Calculations on the (2 0 1̄) face of Sb1 Se6 Te2 in No. 12 with r2SCAN+rVV10 yield an E_surf of 0.17 J/m2.
Calculations on the (112̄0) face of ordered Bi₂Te₁.₅S₁.₅ in No. 160 with r2SCAN+D4 yield an E_surf of 0.55 J/m2.
Calculations on the (101̄4) face of LiNbO3-type ZnTiO₃ with DFT-r2SCAN yield an E_surf of 1.26 J/m2.
With DFT-r2SCAN, we obtain for the (1 0 1̄) face of Bi2 O12 S3 in No. 15 an E_surf of 0.31 J/m2.
Calculations on the (1 0 5) face of Co2 Ge2 La1 in No. 139 with DFT-r2SCAN yield an E_surf of 1.23 J/m2.
Calculations on the (1 1 6) face of Cs1 Li1 S2 Zn1 in No. 119 with r2SCAN+rVV10 yield an E_surf of 0.52 J/m2.
With DFT-r2SCAN, we obtain for the (2 1 0) face of ordered MgGeAs₁.₅P₀.₅ in No. 5 an E_surf of 0.73 J/m2.
With DFT-r2SCAN, we obtain for the (1 0 0) face of Ge4 Hf4 Nb1 in No. 62 an E_surf of 1.98 J/m2.
With DFT-r2SCAN, we obtain for the (10-10) surface of CaLaAgF6 in P3 (remark: may be polar) an E_surf of 0.70 J/m2.
With r2SCAN+rVV10, we obtain for the (102) surface of BaAg4Te3 in P4/mmm an E_surf of 0.36 J/m2.
With r2SCAN+rVV10, we obtain for the (3 1 1) face of L21 Fe₂TiSi (no spin) an E_surf of 4.01 J/m2.
With DFT-r2SCAN, we obtain for the (1 0 3) face of Be2 P4 Pb1 Si1 in No. 82 an E_surf of 0.87 J/m2.
With DFT-r2SCAN, we obtain for the (1 1 1) face of Ge1 S3 Tl2 in No. 2 an E_surf of 0.16 J/m2.
With DFT-r2SCAN, we obtain for the (100) surface of Fe11Co5 in P4/mmm an E_surf of 2.84 J/m2.
With DFT-r2SCAN, we obtain for the (3 0 2) face of Ca1 Lu2 O4 in No. 62 an E_surf of 1.28 J/m2.
Calculations on the (110) surface of VIr3 in Pm-3m with DFT-r2SCAN yield an E_surf of 3.30 J/m2.
With DFT-r2SCAN, we obtain for the (100) surface of Mg2Ge2AsP3 in C2 an E_surf of 0.89 J/m2.
With DFT-r2SCAN, we obtain for the (1 1 1̄) face of Lu1 Mo1 O4 in No. 2 an E_surf of 0.73 J/m2.
Calculations on the (1 2 1) face of Ta4 W1 in No. 87 with r2SCAN+rVV10 yield an E_surf of 3.09 J/m2.
With DFT-r2SCAN, we obtain for the (1 0 0) face of B3 Fe1 Rh6 in No. 8 an E_surf of 2.07 J/m2.
With DFT-r2SCAN, we obtain for the (101̄0) face of Ag1 Zn1 Zr1 in No. 194 an E_surf of 1.79 J/m2.
With DFT-r2SCAN, we obtain for the (11-20) surface of Cr2UO6 in P-31m an E_surf of 1.50 J/m2.
With DFT-r2SCAN, we obtain for the (210) surface of CaMgNi4 in F-43m an E_surf of 1.58 J/m2.
Calculations on the (010) surface of Sr2V3O9 in Cc with DFT-r2SCAN yield an E_surf of 0.75 J/m2.